Calculated properties

DFT (r2SCAN) predicts that a substitutional zinc impurity at the aluminum site (Zn_{Al}) in V2Rh9Al in P4/mmm (1 out of 4) has a lattice parameter a of 3.781 Å, a lattice parameter c of 11.35 Å, an average bond length at the dopant site (12 nearest neighbors) of 2.710 Å and a volume change per atom of 0.014 %.

DFT (r2SCAN) gives a substitutional cobalt impurity at the silicon site (CoSi) (site 3 of 4) in ordered Ge0.125Si0.875 in P-4m2 (1 out of 28) a lattice parameter a of 3.866 Å, a lattice parameter c of 10.81 Å, an average bond length at the dopant site (4 nearest neighbors) of 2.249 Å and a volume change per atom of -1.010 %.

DFT (r2SCAN) gives a substitutional tantalum impurity at the zirconium site (TaZr) (12-fold site) in Zr5Te4 in I4/m (4% Ta doping) a lattice parameter a of 10.82 Å, a lattice parameter c of 3.883 Å, an average bond length at the dopant site (12 nearest neighbors) of 3.102 Å and a volume change per atom of -0.598 %.

DFT (r2SCAN) gives a substitutional tin impurity at the germanium site (SnGe) in Cs2GeF6 (caesium hexafluorogermanate) in Fm-3m (1 out of 4) a lattice parameter a of 9.009 Å, an average bond length at the dopant site (6 nearest neighbors) of 1.982 Å and a volume change per atom of 1.392 %.

DFT-PBEsol gives a substitutional sulfur impurity at the chlorine site (SCl) (2-fold site) in H8CdCuO4Cl4 in P-1 (1 out of 12) a lattice parameter a of 3.968 Å, a b of 7.008 Å, a lattice parameter c of 8.310 Å, a d_avg (doped site to nearest atom) of 2.257 Å and a volume change per atom of -1.219 %.

DFT-PBEsol predicts that a substitutional tin impurity at the gallium site (SnGa) (site 1 of 2) in ordered In1.5Ga0.5O3 in R-3 (1 out of 4) has a lattice parameter a of 9.001 Å, a lattice parameter c of 10.75 Å, an average bond length at the dopant site (6 nearest neighbors) of 2.064 Å and a volume change per atom of 2.704 %.

DFT (r2SCAN) gives a substitutional germanium impurity at the titanium site (GeTi) in Sn2TiO4 in P4_2/mbc (1 out of 4) a lattice parameter a of 8.502 Å, a lattice parameter c of 5.899 Å, an average bond length at the dopant site (6 nearest neighbors) of 1.923 Å and a volume change per atom of -1.149 %.

DFT-PBEsol gives BaCrS2 in P4/nmm a lattice parameter a of 4.533 Å, a lattice parameter c of 8.934 Å, a crystal density of 4.585 g/cm3, a ⟨dNN⟩ of 2.540 Å and a shortest interatomic distance d_min of 2.348 Å.